DFT results

a free-standing Hf0.5Zr0.5O2 slab (parent phase: polar orthorhombic Pca21, orientation: (111), cation layers: 5) (polar axis along c, alternating Hf and Zr planes, 1 HCl adsorbed per 45 Å² surface cell on each side) was studied in LDA on r2SCAN+rVV10 geometries (remark: not checked against measurements), where its energy of the parent bulk crystal relative to the bulk monoclinic (P21/c) phase equals 43.3 meV per cation.
Within LDA on r2SCAN+rVV10 geometries, a free-standing ZrO2 slab (parent phase: polar orthorhombic Pca21, orientation: (111), cation layers: 5) (polar along c, each face carrying 1 HF per 46 Å² surface cell) (remark: not checked against measurements) is found to have an energy of the parent bulk crystal relative to the bulk monoclinic (P21/c) phase of 40.1 meV per cation.
Within r2SCAN on r2SCAN+rVV10 geometries, a t-HfO2 (100) slab in vacuum (P42/nmc, 8 cation layers) (indexing cell: 3.6 × 3.6 × 5.2 Å, surface substitution: O → 2 Cl, count on each face: 1 per 37 Å² cell) (remark: not checked against measurements) is found to have an energy of the parent bulk crystal relative to the bulk monoclinic (P21/c) phase of 147.5 meV per cation.